Tersoff (force field) gives ordered Ge0.875Si0.125 (space group #8) a lowest optical phonon frequency at Γ (imaginary shown as negative) of 113.0 cm^-1.
PBEsol gives B2CSe (space group #122) (lattice fixed to that of B2CS) a calculated band gap of 0.52 eV.
MACE-MPA-0 (machine-learned potential) gives CdZnSSe (space group Pmm2) (+2.4% biaxial strain in the (001) plane) an atomic volume of 25.3 Å^3/atom.
PBEsol predicts that Al3Ga2InN6 (space group #8) (biaxial ε_∥ = -3%, (001) plane) has an elastic strain energy of 27.69 meV atom⁻¹ and a direction-averaged in-plane stress σ_ip (positive for tension) of -13.46 GPa.
PBEsol gives AlCuSeTe (space group #24) (remark: doubtful) an average electronic part of the relative permittivity of 9.512 and a long-wavelength index of refraction (isotropic average) of 3.084.
AM05 gives GePb (space group #25) an average DOS within approximately ±0.2 eV of the Fermi level of 0.171 states/eV per atom.
PBEsol predicts that SrLaPSe (space group R3m) has an incompressibility of 58 GPa.
HSE06+D3(BJ) gives Al4BrClI2S4 (space group #1) (remark: doubtful) a harmonic average of the effective mass of holes over crystal directions of 0.673 m_0.